Relaxed structures from a DFT study of Al on In's site at the P core of the 90° Shockley partial in InP (F-43m)

They can include metastable forms and reference structures, such as a clean host or a free molecule. Learned potentials proposed many of the starting structures, and made any amorphous part.

The defect in the dipole's cell (AlIn287P288), relaxed in r2SCAN:
576
Lattice="20.4103 -20.5032 0.021 22.9027 20.5032 -0.0398 0 0 16.707" pbc="T T T"
P 11.417 -10.667 0.021
P 28.304 -7.268 -0.003
In 8.95 -6.365 0.015
P 30.782 -3.872 0.006
P 37.687 -3.929 -0.006
P 8.85 -3.81 0.014
In 3.961 -2.978 0.005
In 18.931 -2.984 -0.005
In 1.105 0.427 0.001
In 8.183 0.408 0.034
P 36.876 2.937 -0.011
P 22.071 2.991 -0.013
In 17.375 3.903 -0.008
In 24.487 3.866 -0.016
P 17.438 6.447 0.002
P 24.598 6.421 -0.009
P 31.883 6.355 0.035
In 19.829 7.284 -0.007
In 27.019 7.264 -0.003
In 34.306 7.252 -0.009
P 19.837 9.835 0.001
P 27.052 9.826 -0.008
In 15.032 10.629 0.025
In 22.233 10.694 -0.012
In 29.471 10.685 0.006
P 29.438 13.248 -0.016
P 22.176 13.252 -0.018
In 17.364 14.025 -0.019
In 24.582 14.105 -0.023
In 19.633 17.493 -0.035
P 3.529 -0.44 0.065
In 31.866 3.775 0.106
P 14.971 13.178 0.064
In 14.544 0.599 0.194
In 33.182 -3.09 0.284
P 33.928 -0.619 0.896
In 12.054 0.6 1.461
P 36 -0.628 1.738
P 12.754 -3.716 1.927
In 12.675 -6.295 2.029
P 30.051 -0.503 2
In 25.389 0.445 1.987
In 40.843 0.449 2.036
P 11.423 3.043 2.01
In 6.753 3.896 2.03
In 13.781 3.956 2.04
In 9.062 7.281 2.027
In 23.22 17.51 2.047
P 22.836 20.057 2.044
P 17.621 -17.506 2.087
In 20.033 -16.647 2.093
P 19.911 -14.093 2.091
P 27.079 -14.06 2.065
In 15.031 -13.263 2.096
In 22.318 -13.24 2.089
P 15.038 -10.684 2.092
P 22.285 -10.683 2.086
P 29.446 -10.68 2.075
In 31.854 -9.895 2.083
In 10.215 -9.761 2.114
In 17.467 -9.821 2.092
In 24.685 -9.822 2.086
P 31.834 -7.356 2.067
P 17.525 -7.254 2.095
P 24.724 -7.266 2.082
P 10.232 -7.175 2.101
In 19.954 -6.403 2.086
In 27.123 -6.424 2.08
P 27.228 -3.865 2.073
P 5.219 -3.816 2.105
P 20.102 -3.843 2.093
In 36.51 -3.141 2.098
In 22.527 -2.968 2.075
In 29.624 -3.045 2.09
In 7.644 -2.913 2.14
In 15.281 -2.923 2.058
P 15.905 -0.435 2.117
P 22.949 -0.428 2.054
In 4.78 0.43 2.13
In 18.278 0.428 2.106
P 4.389 2.977 2.07
P 18.505 2.985 2.081
P 25.709 2.992 2.058
In 35.544 3.723 2.076
In 28.165 3.819 2.066
In 20.897 3.856 2.081
P 35.508 6.32 2.067
P 21.002 6.413 2.084
P 28.244 6.387 2.077
P 13.829 6.493 2.07
In 30.677 7.238 2.128
In 16.238 7.267 2.088
In 23.402 7.281 2.082
P 16.236 9.814 2.11
P 23.432 9.841 2.08
P 30.706 9.82 2.093
In 18.627 10.665 2.088
In 25.844 10.697 2.08
P 18.564 13.218 2.082
P 25.806 13.259 2.07
In 20.954 14.085 2.07
In 28.224 14.127 2.076
P 20.831 16.642 2.054
In 34.215 -6.542 2.215
P 33.033 2.883 2.246
P 7.234 -0.375 2.252
P 34.163 -4.003 2.405
In 32.351 0.415 2.646
P 12.317 -0.414 3.852
In 28.832 0.425 4.034
In 37.081 0.428 3.988
P 13.866 -7.18 4.15
In 11.644 -2.881 4.086
P 26.447 -0.44 4.126
P 39.56 -0.437 4.054
In 1.13 0.433 4.149
P 14.915 2.987 4.117
P 36.848 2.972 4.146
P 7.873 3.106 4.14
In 39.288 3.841 4.128
In 10.263 3.94 4.11
P 10.253 6.483 4.117
P 24.432 16.648 4.14
In 19.633 17.527 4.131
P 21.225 -17.519 4.179
In 23.626 -16.661 4.182
P 16.275 -14.103 4.179
P 23.504 -14.106 4.178
In 25.899 -13.252 4.171
In 18.697 -13.245 4.178
P 11.422 -10.677 4.193
P 18.677 -10.685 4.176
P 25.852 -10.699 4.173
In 28.248 -9.874 4.167
In 13.837 -9.764 4.171
In 21.092 -9.83 4.175
P 21.144 -7.271 4.172
P 28.249 -7.332 4.171
In 30.66 -6.594 4.179
In 16.319 -6.362 4.181
In 23.548 -6.403 4.168
In 9.029 -6.235 4.192
P 30.642 -4.071 4.164
P 37.699 -3.903 4.2
P 16.434 -3.798 4.188
P 23.689 -3.846 4.164
P 9.064 -3.629 4.198
In 3.934 -2.991 4.183
In 18.903 -2.964 4.176
In 26.093 -2.986 4.159
P 3.534 -0.448 4.173
P 19.364 -0.433 4.232
In 14.712 0.411 4.191
In 21.794 0.436 4.174
P 29.359 2.944 4.179
P 22.088 2.988 4.162
In 17.306 3.836 4.16
In 24.505 3.856 4.151
P 17.4 6.396 4.177
P 24.616 6.419 4.161
P 31.88 6.352 4.24
In 34.311 7.239 4.162
In 12.648 7.295 4.165
In 19.796 7.253 4.169
In 27.036 7.277 4.163
P 12.633 9.836 4.173
P 19.818 9.81 4.174
P 27.079 9.847 4.162
In 15.043 10.616 4.209
In 22.215 10.678 4.168
In 29.501 10.732 4.173
P 22.159 13.236 4.16
P 29.507 13.314 4.157
In 17.382 14.044 4.185
In 24.565 14.092 4.155
In 31.851 3.773 4.328
P 15.013 13.156 4.261
In 8.357 0.588 4.381
In 32.927 -3.125 4.484
P 32.253 -0.636 5.124
In 10.843 0.591 5.651
P 30.175 -0.636 5.946
P 36.12 -0.5 6.133
In 40.816 0.434 6.145
In 29.585 -3.131 6.239
In 25.362 0.459 6.244
P 11.429 3.041 6.174
In 20.887 3.842 6.245
In 28.132 3.848 6.245
In 13.815 3.87 6.223
P 13.824 6.43 6.243
In 9.063 7.276 6.219
In 23.4 7.267 6.247
In 25.842 10.681 6.249
P 25.796 13.241 6.239
In 20.956 14.093 6.248
In 28.212 14.105 6.238
P 20.827 16.653 6.223
In 23.217 17.522 6.226
P 22.845 20.072 6.192
P 17.598 -17.517 6.26
In 20.017 -16.66 6.266
P 19.901 -14.102 6.269
P 27.079 -14.066 6.273
In 22.31 -13.25 6.268
In 15.073 -13.219 6.268
P 15.055 -10.653 6.256
P 22.277 -10.691 6.266
P 29.446 -10.68 6.259
In 31.848 -9.871 6.29
In 10.218 -9.765 6.28
In 17.483 -9.811 6.264
In 24.676 -9.829 6.258
P 17.537 -7.251 6.256
P 24.711 -7.275 6.261
P 31.831 -7.331 6.312
P 10.232 -7.178 6.277
In 27.113 -6.451 6.263
In 19.964 -6.403 6.263
In 12.674 -6.297 6.262
P 27.192 -3.897 6.259
P 5.199 -3.845 6.262
P 20.11 -3.847 6.254
P 12.742 -3.713 6.268
In 22.533 -2.977 6.256
In 36.503 -3.048 6.272
In 7.611 -2.92 6.263
In 15.249 -2.907 6.297
P 6.989 -0.433 6.315
P 22.957 -0.438 6.26
In 4.62 0.424 6.296
In 18.12 0.434 6.304
P 4.379 2.982 6.257
P 18.482 2.98 6.251
P 25.691 3.003 6.251
In 35.637 3.847 6.276
In 6.754 3.887 6.256
P 20.996 6.403 6.253
P 28.234 6.41 6.261
P 35.557 6.407 6.253
In 16.222 7.251 6.269
In 30.664 7.266 6.305
P 16.23 9.801 6.299
P 23.43 9.828 6.251
P 30.701 9.839 6.269
In 18.624 10.651 6.264
P 18.573 13.203 6.27
In 34.224 -6.531 6.368
P 15.658 -0.37 6.413
P 33.218 2.941 6.428
P 34.188 -3.986 6.481
In 33.842 0.466 6.817
P 10.572 -0.434 8.028
In 29.134 0.418 8.197
In 37.358 0.406 8.166
In 25.893 -13.201 8.345
P 25.871 -10.652 8.348
In 28.275 -9.821 8.344
P 13.897 -7.227 8.327
In 16.338 -6.392 8.348
P 16.485 -3.838 8.343
P 23.701 -3.836 8.349
In 18.931 -2.984 8.348
In 26.108 -2.962 8.344
In 11.269 -2.902 8.259
P 39.743 -0.454 8.279
P 19.364 -0.45 8.341
P 26.645 -0.434 8.259
In 21.767 0.443 8.325
P 36.877 2.938 8.344
P 7.931 2.984 8.322
P 22.071 2.991 8.338
P 29.393 2.963 8.312
P 14.998 3.112 8.331
In 10.291 3.897 8.274
In 17.375 3.903 8.345
In 24.487 3.866 8.336
In 39.292 3.856 8.323
P 10.251 6.445 8.3
P 24.598 6.421 8.343
In 12.645 7.272 8.332
In 19.829 7.284 8.345
In 34.306 7.253 8.345
P 27.052 9.826 8.345
In 22.233 10.694 8.34
P 29.438 13.248 8.336
P 22.176 13.252 8.334
In 24.582 14.105 8.329
P 24.451 16.661 8.313
In 19.633 17.493 8.32
P 21.215 -17.521 8.356
In 23.613 -16.657 8.361
P 16.281 -14.089 8.361
P 23.509 -14.098 8.356
In 18.703 -13.234 8.36
P 11.417 -10.666 8.375
P 18.679 -10.673 8.358
In 13.844 -9.797 8.351
In 21.096 -9.82 8.356
P 21.153 -7.259 8.358
P 28.303 -7.267 8.354
In 8.95 -6.365 8.368
In 23.568 -6.398 8.361
In 30.702 -6.438 8.412
P 30.784 -3.871 8.363
P 37.686 -3.929 8.351
P 8.85 -3.81 8.367
In 3.961 -2.978 8.358
P 3.529 -0.44 8.419
In 1.105 0.428 8.355
In 8.183 0.408 8.388
P 17.438 6.446 8.354
P 31.883 6.358 8.391
In 27.019 7.264 8.35
P 12.629 9.82 8.358
P 19.837 9.835 8.352
In 15.03 10.632 8.388
In 29.471 10.685 8.359
In 17.364 14.026 8.356
In 14.543 0.599 8.546
In 31.866 3.778 8.465
P 14.971 13.181 8.458
In 33.183 -3.087 8.636
P 33.932 -0.616 9.249
In 12.054 0.598 9.814
P 36.003 -0.628 10.091
P 12.753 -3.717 10.28
In 25.386 0.446 10.34
P 17.624 -17.505 10.441
In 20.036 -16.645 10.447
P 19.915 -14.09 10.446
P 27.082 -14.056 10.418
In 22.323 -13.237 10.444
P 15.038 -10.684 10.446
P 22.293 -10.679 10.442
P 29.446 -10.677 10.428
In 17.466 -9.821 10.447
In 24.694 -9.816 10.443
P 24.754 -7.261 10.448
In 19.95 -6.402 10.444
In 12.673 -6.295 10.382
P 27.232 -3.866 10.431
P 20.101 -3.841 10.448
In 22.525 -2.966 10.43
In 15.28 -2.924 10.41
P 30.057 -0.53 10.364
P 22.946 -0.425 10.408
In 40.845 0.45 10.391
P 4.39 2.979 10.423
P 11.423 3.041 10.364
P 18.505 2.984 10.432
P 25.708 2.993 10.412
In 35.542 3.72 10.431
In 28.163 3.82 10.423
In 6.753 3.899 10.384
In 13.783 3.947 10.396
In 20.897 3.855 10.432
P 35.507 6.318 10.42
P 21.003 6.413 10.435
P 28.243 6.388 10.432
P 13.837 6.482 10.431
In 9.064 7.284 10.382
In 16.243 7.265 10.443
In 23.403 7.281 10.434
P 23.434 9.84 10.432
P 30.705 9.821 10.447
In 18.632 10.662 10.443
In 25.845 10.698 10.432
P 18.576 13.215 10.443
P 25.808 13.259 10.422
In 20.963 14.086 10.425
In 28.225 14.128 10.428
P 20.834 16.643 10.408
In 23.222 17.512 10.401
P 22.838 20.059 10.4
In 15.03 -13.264 10.45
In 31.841 -9.857 10.465
In 10.215 -9.761 10.468
P 17.522 -7.254 10.451
P 10.231 -7.175 10.455
In 27.163 -6.425 10.461
P 5.22 -3.815 10.458
In 29.638 -3.08 10.467
In 36.511 -3.141 10.454
In 7.644 -2.913 10.493
P 15.905 -0.437 10.468
In 4.781 0.432 10.484
In 18.278 0.427 10.457
In 30.676 7.239 10.483
P 16.241 9.81 10.465
P 31.762 -7.307 10.572
In 34.177 -6.54 10.596
P 7.234 -0.375 10.605
P 33.032 2.876 10.602
P 34.162 -4 10.758
In 32.353 0.405 11.002
P 12.318 -0.416 12.206
In 37.083 0.427 12.34
In 11.644 -2.882 12.44
P 39.562 -0.436 12.408
In 28.831 0.416 12.384
P 21.231 -17.513 12.533
In 23.632 -16.65 12.536
P 16.276 -14.103 12.532
P 23.517 -14.094 12.531
In 18.698 -13.244 12.531
In 25.913 -13.23 12.524
P 11.421 -10.679 12.547
P 18.68 -10.684 12.53
P 25.881 -10.672 12.526
In 13.835 -9.765 12.525
In 21.094 -9.828 12.528
In 28.281 -9.833 12.522
P 21.149 -7.27 12.526
P 28.402 -7.28 12.527
P 13.863 -7.181 12.504
Al 30.657 -6.557 12.536
In 16.314 -6.362 12.535
In 23.556 -6.402 12.522
In 9.029 -6.235 12.546
P 30.646 -4.194 12.523
P 16.432 -3.798 12.542
P 23.688 -3.845 12.517
In 3.936 -2.989 12.537
In 18.9 -2.963 12.529
In 26.091 -2.985 12.512
P 3.535 -0.446 12.527
P 26.443 -0.439 12.479
In 1.133 0.438 12.503
In 14.714 0.405 12.545
In 21.791 0.438 12.527
P 29.357 2.937 12.533
P 14.919 2.978 12.47
P 22.086 2.99 12.515
P 36.849 2.97 12.5
P 7.873 3.107 12.494
In 17.309 3.832 12.513
In 39.288 3.841 12.482
In 10.264 3.941 12.463
In 24.503 3.858 12.504
P 17.406 6.391 12.53
P 24.615 6.42 12.515
P 10.254 6.483 12.471
In 34.309 7.237 12.515
In 12.65 7.293 12.518
In 19.8 7.25 12.523
In 27.034 7.279 12.517
P 12.638 9.832 12.526
P 19.824 9.807 12.527
P 27.079 9.849 12.516
In 22.219 10.678 12.521
In 29.501 10.733 12.527
P 22.167 13.236 12.514
P 29.507 13.315 12.511
In 17.385 14.043 12.537
In 24.571 14.093 12.508
P 24.434 16.649 12.494
In 19.635 17.527 12.484
P 37.701 -3.904 12.553
P 9.064 -3.629 12.551
P 19.362 -0.431 12.585
P 31.879 6.349 12.594
In 15.047 10.614 12.561
P 15.018 13.153 12.614
In 8.357 0.588 12.734
In 31.848 3.769 12.681
In 32.91 -3.163 12.839
P 32.248 -0.67 13.47
In 10.843 0.59 14.004
P 30.168 -0.667 14.288
P 31.767 -7.282 14.516
P 36.121 -0.504 14.485
In 40.817 0.434 14.499
P 11.429 3.04 14.527
P 22.846 20.075 14.545
P 17.6 -17.516 14.613
In 20.019 -16.658 14.619
P 19.904 -14.1 14.622
P 27.081 -14.062 14.626
In 15.07 -13.222 14.62
In 22.314 -13.247 14.62
P 15.053 -10.655 14.609
P 22.284 -10.688 14.618
P 29.449 -10.678 14.614
In 10.217 -9.765 14.634
In 17.481 -9.812 14.616
In 24.684 -9.826 14.608
In 31.837 -9.835 14.615
P 17.534 -7.252 14.608
P 24.74 -7.272 14.601
P 10.231 -7.179 14.631
In 27.151 -6.455 14.592
In 19.96 -6.402 14.612
In 12.672 -6.297 14.616
P 27.191 -3.901 14.609
P 5.199 -3.845 14.615
P 20.107 -3.846 14.606
P 12.741 -3.713 14.622
In 29.592 -3.166 14.576
In 36.503 -3.051 14.624
In 22.529 -2.975 14.608
In 7.611 -2.92 14.617
P 22.953 -0.436 14.613
In 4.621 0.426 14.65
In 25.358 0.461 14.596
P 4.38 2.985 14.61
P 18.482 2.979 14.606
P 25.689 3.005 14.604
In 20.888 3.841 14.6
In 35.633 3.84 14.629
In 6.755 3.89 14.609
In 13.818 3.863 14.574
In 28.129 3.85 14.594
P 13.831 6.421 14.589
P 20.997 6.402 14.609
P 28.233 6.411 14.613
P 35.555 6.401 14.606
In 16.227 7.247 14.62
In 9.065 7.279 14.571
In 23.401 7.268 14.602
P 16.237 9.796 14.648
P 23.431 9.828 14.607
P 30.701 9.839 14.622
In 18.63 10.648 14.616
In 25.842 10.682 14.604
P 18.584 13.2 14.615
P 25.798 13.242 14.595
In 20.964 14.094 14.599
In 28.214 14.105 14.593
P 20.83 16.654 14.576
In 23.219 17.524 14.578
In 34.188 -6.534 14.695
In 15.248 -2.908 14.652
P 6.989 -0.432 14.668
In 18.119 0.434 14.659
In 30.663 7.265 14.658
P 34.189 -3.991 14.838
P 15.658 -0.371 14.769
P 33.214 2.927 14.777
In 33.836 0.447 15.163
P 10.573 -0.434 16.381
In 29.129 0.419 16.534
In 37.355 0.404 16.519
In 11.269 -2.901 16.613
P 39.741 -0.454 16.631
P 26.642 -0.435 16.609
In 10.291 3.897 16.626
P 21.215 -17.521 16.709
In 23.613 -16.658 16.714
P 16.28 -14.089 16.713
P 23.509 -14.098 16.709
In 18.702 -13.235 16.712
In 25.893 -13.202 16.699
P 18.679 -10.673 16.709
P 25.871 -10.653 16.702
In 13.844 -9.797 16.704
In 21.095 -9.82 16.706
In 28.275 -9.822 16.698
P 21.153 -7.26 16.702
P 13.896 -7.228 16.68
In 16.337 -6.392 16.702
In 23.567 -6.399 16.692
In 30.703 -6.439 16.681
P 16.485 -3.838 16.698
P 23.699 -3.837 16.697
In 26.105 -2.963 16.692
P 19.364 -0.45 16.696
In 21.767 0.443 16.68
P 7.931 2.984 16.674
P 29.392 2.963 16.657
P 14.999 3.113 16.686
In 39.291 3.855 16.675
P 10.251 6.445 16.652
In 12.645 7.272 16.665
P 12.63 9.821 16.67
P 24.451 16.661 16.666
